formula  symmetry  system  method  remark  result
amorphous InGaZnO_x (In/Ga/Zn molar ratio 3/2/1)  -  O atom (bonded to 1 In, 1 Ga and 2 Zn; 3.61 Å from the defect) at interstitial H (charge -1; as H on metal; nearest metals Zn at 1.8 Å, In at 1.9 Å, Ga at 2.9 Å, Zn at 3.1 Å and In at 3.1 Å)  DFT (r2SCAN)  such values missed their lab check; a learned potential made the glass; usually not the lowest form at this charge  ¹⁷O C_Q -2.10 MHz; EFG asymmetry parameter η 0.09
amorphous GaZnO_x (Ga/Zn = 1/5)  -  O atom (bonded to 1 Ga and 2 Zn; 3.79 Å from the defect) at interstitial H (charge -1; as H on metal; nearest metals Zn at 1.6 Å, Zn at 1.8 Å, Zn at 1.9 Å, Zn at 3.3 Å and Zn at 3.4 Å)  HSE06 on r2SCAN geometries  such values missed their lab check; a learned potential made the glass; usually not the lowest form at this charge  ¹⁷O C_Q 5.53 MHz
hydroxylated monoclinic HfO2(-111), with 2.3 terminal OH, 2.3 bridging OH and 2.3 H2O per nm²  -  O atom (in C2H3O2; bonded to C, and to Hf of the surface) of reacted acetic acid (split into C2H3O2 (on Hf) and H (on O)), coverage 0.76 per nm²  r2SCAN ΔSCF on r2SCAN+rVV10 geometries  its lab check passed, but had no case like this; other products may be lower  O 1s binding energy (referenced to the vacuum level of the adsorbate-free surface, calibrated to one measured line) 536.62 eV; O 1s BE shift from the substrate signal 1.89 eV; initial-state term of ΔE_B(O 1s) relative to the substrate line 0.82 eV; final-state contribution to the O 1s core-level shift relative to the substrate peak 1.07 eV
zinc blende InP  -  point defect Cl_P, net charge +2 per defect, number density 1 x 10^20/cm^3, scattering by free charge carriers excluded  HSE06 (partly with r2SCAN force constants) + T-matrix and Boltzmann transport  the same calculation in r2SCAN missed its lab check on dopants that give free carriers; the defect's scattering is probably a little low  lattice thermal conductivity (T = 300 K, boundary mean free path Λ_b = 20 nm) 3.58 W/m-K; lattice thermal conductivity (T = 300 K, boundary mean free path Λ_b = 100 nm) 6.77 W/m-K; lattice thermal conductivity (T = 300 K, boundary mean free path Λ_b = 1000 nm) 11.4 W/m-K
H/Si(100)-(2×1) at one H per dimer atom  -  reaction Si-H* + MoCl5 → Si-Cl* + MoHCl4 at a full inhibitor layer of butylphosphonic acid (bound by BuPO3H2 + H* → PC4H10O3* + H2; 5.1 per nm²), less one molecule per cell,, 10 Pa gas pressure, 1.18 nm² cell  transition-state theory on rev-vdW-DF2//r2SCAN+rVV10  not checked against measurements; a structure isn't fully relaxed; from a constrained structure, not a true saddle; with estimated vibrations  log10 of the first-order rate constant for reaction of the adsorbed species, in s⁻¹, at 400 °C -5.2
gaseous NiHCl  -  name: chlorohydridonickel  r2SCAN-D4//ωB97X-D3(BJ)  the singlet is spin-contaminated, so the true gap may differ much  E(singlet) − E(triplet) 0.47 eV
anatase TiO2  I41/amd  Ba on Ti's site, with the pure elements as reservoirs  r2SCAN with HSE06 band edges  not converged with the cell's size; not checked against measurements  midgap formation energy 7.96 eV; defect charge state q (E_F at midgap) 0.00 e
single NH3 molecule on free-standing 1L h-BN with a triangular N-centred four-atom vacancy whose 6 edge atoms are replaced by O  -  -  transition-state theory on HSE06-D3(BJ) on r2SCAN+rVV10 geometries  not checked against measurements; rough, by a factor of ten or more; no tunnelling  log10(k/s⁻¹) for crossing the permeation barrier, per pore, from the gas at 1 bar and 25 °C -15.4; log10(k/s⁻¹) for crossing the permeation barrier, per pore, from the gas at 1 bar and 400 °C -4.3
amorphous InGaZnO_x (In/Ga/Zn molar ratio 1/1/4)  -  O atom (bonded to 1 Ga and 3 Zn; 2.73 Å from the defect) at interstitial H (charge -1; as H on metal; nearest metals Zn at 1.7 Å, In at 1.8 Å, Zn at 2.6 Å, Ga at 3.2 Å and Zn at 3.2 Å)  LAK on r2SCAN geometries  such values missed their lab check; a learned potential made the glass; usually not the lowest form at this charge  ¹⁷O C_Q -2.66 MHz
zinc-blende SiGe  F-43m  vacancy of Si next to interstitial H, an ordered alloy, in its lowest form at each charge  hybrid DFT (HSE06)  not checked against measurements  variation in defect formation energy with Fermi level at the top of the valence band, charge state +1, isotropic volume change of -1.5% -29 meV; variation in defect formation energy with Fermi level at the top of the valence band, charge state +1, isotropic volume change of +1.5% 10 meV; change in defect formation energy at +1% strain under uniaxial stress along [110] for charge state +1, most favorable orientation, Fermi level at the VBM -8 meV
one CH4 molecule on free-standing graphene with a six-atom hole (one ring) whose 6 rim atoms are replaced by O  -  -  RPBE-D3(0) on r2SCAN+rVV10 geometries  r2SCAN+rVV10 missed its lab check on the few such cases measured  adsorption energy at the physisorption minimum (negative for binding) -0.140 eV
tetragonal Mo2N  I4_1/amd, no. 141  Cu diffusing interstitially  optB86b-vdW on r2SCAN geometries  not checked against measurements; the host's order may not be its lowest; the perfect host can distort, which makes this less sure; a lower, rearranged form of the interstitial may be missing  barrier to long-range 3D migration 2.44 eV; transition-state solution energy of Cu, highest saddle, vs. elemental bulk Cu 5.17 eV
pristine TiN(100)  -  Cl atom (bonded to Si, and to Ti of the surface; Cl-Si 2.24 Å, Cl-surface Ti 2.62 Å; one of 2 alike) of intact adsorbed Si2Cl6, adsorbed at a surface density of 0.86 × 10¹⁴ per cm²  RPBE ΔSCF on r2SCAN+rVV10 geometries  its lab check passed, but had no case like this; partly dissociated, with a bond stretched by over 18%  Cl 2p3/2 XPS peak position on a Fermi-referenced binding-energy scale calibrated with one measured line 199.34 eV
pristine rhodium (111) substrate  -  surface Rh atom (bonded to 9 Rh, and to Br of the adsorbate; level with the adsorbate-free surface's top heavy atom; one of 3 alike) beside adsorbed atomic Br, adsorbed at a surface density of 1.01 × 10¹⁴ per cm²  PBEsol ΔSCF on r2SCAN+rVV10 geometries  -  Rh 3d5/2 XPS peak position on a Fermi-referenced binding-energy scale calibrated with one measured line 306.88 eV; Rh 3d5/2 BE shift from the substrate signal -0.34 eV
reaction TiBr4* → TiBr3* + Br* on Si-terminated C54-TiSi2(111) precovered with 8.8 Br per nm²  -  periodic surface cell of 1.36 square nanometres  optB88-vdW//rev-vdW-DF2  the same calculation in rev-vdW-DF2 missed its lab check on clean surfaces' barriers; the layer has a lower arrangement that the search missed; the barrier may be too high, as the path starts above the reactants' lowest state; the surface itself rearranges; the layer rearranges into a higher form than its reference, and a lower one may exist; the search may have missed a lower arrangement of the layer; may include a further rebuilding of the surface; the layer is metastable; DFT didn't follow the whole path  energy of the activated complex relative to the reactant in the gas phase 2.16 eV
the gas-phase dissociation SnH3Br → SnH3 + Br  -  -  B2GP-PLYP-D3(BJ)//ωB97X-D3(BJ)  not checked against measurements  energy required to break the bond at T = 0 K 3.41 eV
HCN adsorbed on Si-terminated hexagonal MoSi2(10-11)  -  -  RPBE//rev-vdW-DF2  the same calculation in rev-vdW-DF2 missed its lab check on binding energies  Gibbs free energy change on adsorption (harmonic) at 200 °C and 10 Pa 0.17 eV; Gibbs free energy change on adsorption (harmonic) at 300 °C and 10 Pa 0.44 eV; Gibbs free energy change on adsorption (harmonic) at 400 °C and 10 Pa 0.71 eV
polar Pca2₁ phase of Hf0.5Zr0.5O2 with 6.25 cat.% La and compensating vacancies on 1.56% of O sites  -  (001) layer biaxially strained by +2%, one Hf15Zr15La2O63 quasirandom cell, no configurational averaging  r2SCAN+rVV10  not checked against measurements  a 5.387 Å; unit-cell dimension along the b axis 5.167 Å; cell length c 5.050 Å
cubic RuSi  Pm-3m, no. 221  off-center substitutional B at the Si site  DFT (r2SCAN)  not checked against measurements  formation energy relative to the most stable B site in the extreme Ru-rich limit, where a native defect has zero formation energy 0.00 eV; formation energy relative to the most stable B site in the extreme Si-rich limit, where a native defect has zero formation energy 0.00 eV; formation energy above that of the most favorable B site, for chemical potentials at the middle of their allowed range 0.00 eV
Si–O hydrolysis (cluster: Si(OSiH3)2(OH)-OSiH3, model for: SiO2, reagent and solvent: water)  -  3 additional explicit water molecules, pure water, associative mechanism  LC-ωPBE-D3(BJ)/SMD//B3LYP-D4  this method missed its lab check  G(product complex) − G(separated reactants) at 25 °C 26.4 kJ mol⁻¹
gas-phase dissociative ionization e⁻ + MoCl(OEt) → MoCl + OEt⁺ (rearranged) + 2 e⁻  -  -  r2SCAN-D4//ωB97X-D3(BJ)  not checked against measurements  thermochemical threshold at 0 K 9.90 eV
hydroxylated α-Al2O3(0001), with 15.3 bridging OH per nm²  -  ordered monolayer of the silanetriol C12H12O3Si (O-H* + R-Si(OH)3 → O-Si(OH)2R* + H2O, R = biphenyl-4-yl), 3.41 molecules per nm², 2 per cell  r2SCAN+rVV10 on rev-vdW-DF2 geometries  not checked against measurements; the silanes aren't cross-linked  ΔE_rxn per molecule (vs uncoated surface + gas, negative if favourable) -0.84 eV
amorphous InGaZnO_x (In/Ga/Zn molar ratio 5/1/6)  -  Zn atom (with a share of the trapped electrons; neighbours O at 1.91, 2.00 and 2.04 Å; nearest metal In at 2.65 Å; 2.9 Å from the defect) at interstitial H (charge -1; as a hydroxyl; nearest metals Zn at 2.5 Å, In at 2.6 Å, In at 2.6 Å, Ga at 2.7 Å and Zn at 2.9 Å)  LAK on r2SCAN geometries  such values missed their lab check; a learned potential made the glass; it may ionize in a larger cell; metals trap two of the electrons, and in HSE06 such forms are almost never as stable as charge +1  ⁶⁷Zn C_Q -17.0 MHz; EFG asymmetry parameter η 0.32
Ni grown pseudomorphically on Pt(111)  -  -  rev-vdW-DF2  the same calculation in r2SCAN+rVV10 missed its lab check on wetting  wetting energy per atom for monolayer 1 (relative to unstrained bulk metal, negative if wetting is favorable) 0.31 eV; ΔE per atom for adding monolayer 2 from unstrained bulk metal 0.16 eV; ΔE per atom for adding monolayer 3 from unstrained bulk metal 0.32 eV; excess surface energy of the monolayer-covered substrate over the bare substrate, bulk-metal reference 0.73 J/m^2; burial energy per atom of the first monolayer, below the substrate's top layer -0.56 eV
polar Pca2₁ orthorhombic ZrO2  -  -1% biaxial strain in the (111) plane of the film  r2SCAN+rVV10  -  density 6.108 g/cc; effective infrared-active mode frequency 315 cm^-1
amorphous InGaZnO4  -  In atom (bonded to 5 O; 3.68 Å from the defect) at interstitial H (charge +1; as a hydroxyl; nearest metals Zn at 2.5 Å, Zn at 2.5 Å, In at 2.6 Å, In at 2.8 Å and In at 3.1 Å)  HSE06 on r2SCAN geometries  such values missed their lab check, which had only other elements; a learned potential made the glass; includes a lasting rearrangement of the glass; the sign means little, as η is near 1  ¹¹⁵In quadrupolar coupling constant C_Q 230 MHz
4H-SiC(0001), with one H on each top Si atom, after adsorbing 6.1 H per nm²  -  removal of one surface atom as CH4(g), 0.98 nm² cell  r2SCAN+rVV10  not checked against measurements; a rebuilt layer, which a real surface needn't reach; an upper bound; on the hexagonally stacked one of this polytype's two terraces  removal energy at the easiest site found, with any ligands taken from the surface 3.00 eV
bare Mo(110)  -  MoO2Cl2 adsorbed on a full inhibitor layer of C6H6 (bound by C6H6 → C6H5* + ½ H2; 2.6 per nm²), less one molecule per cell,, 1.54 nm² cell  transition-state theory on rev-vdW-DF2//r2SCAN+rVV10  not checked against measurements; with estimated vibrations  k_B T² d ln k_des/dT for molecular desorption at 400 °C 4.95 eV; log10 k_des (k_des in s⁻¹) for desorption of the intact molecule at 250 °C -29.5; log10 k_des (k_des in s⁻¹) for desorption of the intact molecule at 400 °C -18.9; log10 k_des (k_des in s⁻¹) for desorption of the intact molecule at 550 °C -12.1
hexagonal La2O3  P-3m1  Mn on La's site, net spin 2 μB at charge +4 and 1 μB at charge +3  hybrid DFT (HSE06)  the spin is unsure; may be a broken-symmetry spin state  configuration-coordinate difference ΔQ between the q = +4 and q = +3 equilibrium geometries 4.42 amu^½ Å; largest atom displacement on changing charge state, +4/+3 0.33 Å
non-crystalline Nb2O5  -  reaction Nb-O + H2O → Nb-OH + H-O of one molecule with one Nb-O bond, attack at Nb 5-fold coordinated by O, leaving O 2-fold coordinated by Nb with a 110° bond angle, one 1.86 Å bond chosen for low TS and product energies  r2SCAN on r2SCAN+rVV10 geometries  barely checked against measurements; a learned potential made the glass; other bonds change too; probably about 0.2 eV too low, to judge by coupled cluster on molecules; the search is unsure in glasses with a metal; the attacked bond doesn't fully break  activation energy relative to the molecule's lowest-energy state next to the bond 0.72 eV
tetragonal AlRe2  I4/mmm, no. 139  point defect Re_i  DFT (r2SCAN)  not checked against measurements; a lower path may exist  migration volume along c 0.2 Å^3; Vineyard attempt frequency along c 37 THz; modulus of the saddle-point imaginary phonon frequency for c-axis migration 2.3 THz
amorphous SiO2 with 4.1 OH/nm²  -  Mo(CO)6 adsorbed on a full inhibitor layer of CF3COOH (bound by CF3COOH + OH* → C2O2F3* + H2O; 3.4 per nm²), 1.45 nm² periodic slab model  transition-state theory on HSE06-D3(BJ)//r2SCAN+rVV10  not checked against measurements; one patch of a glass that a learned potential made; the slab has a lower form; with estimated vibrations  k_B T² d ln k_des/dT for molecular desorption at 250 °C 0.40 eV; log10 k_des (k_des in s⁻¹) for desorption of the intact molecule at 150 °C 11.6; log10 k_des (k_des in s⁻¹) for desorption of the intact molecule at 250 °C 12.6